Simulation summary

Calculations on La2Mg4RhCu (Amm2) with r2SCAN yield a DOS at the Fermi level of 0.51 per eV per atom. With r2SCAN, we obtain for NaLaRhH₅ (P4/nmm, No. 129) an average Bader volume per Na atom of 9.9 Å³, an average Bader volume per La atom of 22.5 Å³, an average Bader volume per Rh atom of 21.8 Å³ and an average Bader volume per H atom of 9.6 Å³. With r2SCAN, we obtain for MoMnCo4 (F-43m) a saturation magnetic polarisation J_s of 1.50 T and a spin polarization at the Fermi level of -15 %. With r2SCAN+rVV10, we obtain for CsYbSe₂ (P6₃/mmc, No. 194) a reflectivity for light of wavelength 450 nm of 21 %, a reflectivity for light of wavelength 550 nm of 14 %, a reflectivity for light of wavelength 633 nm of 12 % and a reflectivity for light of wavelength 650 nm of 11 %.